{"compound": "a free-standing (112) film of 8 cation layers cut from tetragonal (P42/nmc) HfO2", "system": "indexed on a 3.6 × 3.6 × 5.2 Å cell, with 1 NH3 taken up on each face per 36 Å² cell", "method": "r²SCAN+rVV10", "remark": "not checked against measurements; it may have no barrier to the lower form; only metastable", "d_1,2 (cation layers numbered from the surface, mean of both surfaces) [Å]": 1.651, "d_2,3 (cation layers numbered from the surface, mean of both surfaces) [Å]": 1.876, "d_3,4 (cation layers numbered from the surface, mean of both surfaces) [Å]": 1.807, "d_4,5 (cation layers numbered from the surface, mean of both surfaces) [Å]": 1.804}
{"compound": "freestanding ZrO2 membrane with (011) faces and 8 cation layers, derived from the monoclinic P21/c polymorph", "system": "with 1 adsorbed NH3 per face in a 38 Å² surface unit cell", "method": "r²SCAN+rVV10", "remark": "not checked against measurements", "d_1,2 (cation layers numbered from the surface, mean of both surfaces) [Å]": 1.425, "d_2,3 (cation layers numbered from the surface, mean of both surfaces) [Å]": 2.206, "d_3,4 (cation layers numbered from the surface, mean of both surfaces) [Å]": 1.533, "d_4,5 (cation layers numbered from the surface, mean of both surfaces) [Å]": 2.163}